crystal & case & method & remark & result \\
\hline
gas-phase formation of HfH3(CH3O) and AlH2(CH3O) from HfH2(CH3O)2 and AlH3 via ligand exchange & - & transition-state theory with Eckart tunneling on ωB97M-V//ωB97X-D3(BJ) & not checked against measurements; in ωB97M-V at 300 °C it's limited by the products' separation, so only an upper bound; overstated, as the saddle lies below the reactants; the pair may be trapped as a complex & log10(k∞/cm³ molecule⁻¹ s⁻¹) at 100 °C -18.6; log10(k∞/cm³ molecule⁻¹ s⁻¹) at 200 °C -16.5; log10(k∞/cm³ molecule⁻¹ s⁻¹) at 300 °C -15.1; log10(k∞/cm³ molecule⁻¹ s⁻¹) at 400 °C -14.1 \\
gaseous ZrCl3(NiPr2) & name: trichloro(diisopropylamido)zirconium & ωB97X-D3(BJ) & - & shortest distance from the central zirconium atom to a ligand chlorine atom 2.342 Å; maximum Zr–Cl distance (central atom to ligand) 2.358 Å; Zr–N interatomic distance 1.960 Å; θ_Cl-Zr-Cl 111 degrees; Cl–Zr–N valence angle 108 degrees \\
bare rutile-type TiO2(110) & recoil ejection of O from the surface, kick 50° from the outward normal at a random open azimuth to the O atom, which has 2 O-Ti bonds to the surface and is outermost, 1.15 nm² cell at 0 K & DFT-r2SCAN & on a coarse k-mesh that may miss the band edges & calculated band-gap energy of the slab before the impulse is applied 2.19 eV \\
reaction Al(N(CH3)2)2(Cp)* → Al(N(CH3)2)2* + (Cp)* on Al/Cu-terminated θ-CuAl2(101) & - & optB88-vdW//rev-vdW-DF2 & the same calculation in rev-vdW-DF2 missed its lab check; the surface itself rearranges; the saddle has no imaginary mode on a rigid slab & activation energy from the adsorbed reactant 0.36 eV \\
MgZnO2 (Pmc21) with Hf on 12.5% of the Mg sites (2.6×10²¹ cm⁻³) & ordered alloy, periodic array of neutral dopants, at the undoped r2SCAN lattice, site symmetry m, no spin-orbit coupling & DFT-r2SCAN & not checked against measurements; the host is distorted throughout the cell; the conduction band edge is ill-defined & shift with doping of the lowest-lying state of the split conduction band minimum (CBM) -0.654 eV; spectral weight carried by the lowest level arising from the conduction-band-edge splitting 77 %; energy of the second-lowest split conduction-band-edge level in the doped crystal relative to the undoped edge 1.480 eV; CB-edge spectral weight in the 2nd-lowest split level 18 % \\
Mo(110) with no preadsorbed species & band of the rock of CH3 bonded to Si (mixed with the rock of CH3 bonded to Mo and Si; the higher in wavenumber of 2 such; one mode per cell) at the reacting site before the step Cl* + SiMe3* → SiMe3Cl (earlier: SiMe3Cl dissociates at its bond to Cl), 1.1 nm² cell & rev-vdW-DF2 & such values missed their lab check in r2SCAN+rVV10 & harmonic normal-mode frequency 800 cm^-1 \\
aqueous scission of the Si-Si bond in Si(OH)2-Si by HF together with H3O⁺ on the edge of a 10-atom silicon cage terminated with H, a cluster model of Si (100) & 3 further explicit waters, etchant at 1 mol/L, its parts already together, associative path & ωB97M-V/C-PCM//B3LYP-D4 & this method missed its lab check & Gibbs energy change ΔG for forming the prereaction complex from the separated reactants at 25 °C 22.1 kJ mol⁻¹; free energy of TS1 with respect to the isolated reactants at 25 °C (Si–F formation with 2 H transfers) 93.9 kJ mol⁻¹; ΔGIM relative to the sum of the isolated reactants (adduct intermediate, T = 25 °C) 81.4 kJ mol⁻¹; ΔG(TS2) vs. separated reactants (Si–Si cleavage, 3 H transfers, 25 °C) 103.0 kJ mol⁻¹; free energy of the product complex with respect to the isolated reactants at 25 °C -84.0 kJ mol⁻¹ \\
AbbA BaaB-stacked GaSe-type Ga2SeTe bilayer, upper layer Se-Ga-Ga-Te and lower layer Te-Ga-Ga-Se from the bottom & sites lettered from the bottom, anions in capitals & DFT (LDA) & not checked against measurements & energy of the valence band top measured from the vacuum level above -5.143 eV; vacuum-aligned CBM (top-side vacuum reference) -4.073 eV \\